First-principles data

transition-state theory on optB88-vdW//r2SCAN+rVV10 run on amorphous SiO2 surface with an OH density of 4.1 nm⁻², reaction C2H3O2* + NH3 → AcOH + NH2* at a full inhibitor layer of acetic acid (bound by AcOH + OH* → C2H3O2* + H2O; 3.4 per nm²), 1.45 nm² surface unit cell, gas-phase pressure of 10 Pa (remark: r2SCAN+rVV10 missed its lab check on layers' densities and losses; a higher saddle may lie on the way; one patch of a glass that a learned potential made; the loss may only thin the layer; the slab has a lower form) finished: log₁₀ of the net reaction rate per surface site (s⁻¹) at 150 °C, side reactions ignored = -3.6, log₁₀ of the net reaction rate per surface site (s⁻¹) at 250 °C, side reactions ignored = -2.9, log₁₀ of the net reaction rate per surface site (s⁻¹) at 350 °C, side reactions ignored = -2.4, log₁₀ of the net reaction rate per surface site (s⁻¹) at 450 °C, side reactions ignored = -2.1